{"compound": "Ge2 In2 Ti1 V3", "space_group": "No. 156", "method": "r2SCAN meta-GGA", "ρ_calc [g/cm³]": 6.735, "mean distance to the closest neighbouring atom [Å]": 2.533, "a [Å]": 3.400, "c-axis length [Å]": 14.18, "average nearest-neighbor distance at the 6-coordinate Ge site [Å]": 2.435}
{"compound": "Li3 Na1 O4", "space_group": "No. 1", "system": "P1 configuration", "method": "DFT (PBEsol)", "remark": "doubtful: the cells may differ in a second way, such as a distortion that only some of them made, so their differences needn't come from the stated change", "ρ_calc [g/cm³]": 2.233, "mean distance to the closest neighbouring atom [Å]": 1.764}
{"compound": "Au2 Be1 Ge1 Se4", "space_group": "No. 40", "method": "DFT (PBEsol)", "ρ_calc [g/cm³]": 7.188, "mean distance to the closest neighbouring atom [Å]": 2.330, "a [Å]": 8.437, "cell length b [Å]": 8.070, "c-axis length [Å]": 10.74, "average nearest-neighbor distance at the 4-coordinate Au site [Å]": 2.562}
{"compound": "Al2 B1 N2 Sb1", "space_group": "No. 156", "method": "r2SCAN meta-GGA", "ρ_calc [g/cm³]": 4.418, "mean distance to the closest neighbouring atom [Å]": 1.903, "a [Å]": 3.139, "c-axis length [Å]": 18.90, "mean radius of the first coordination shell around the antimony site [Å]": 2.169}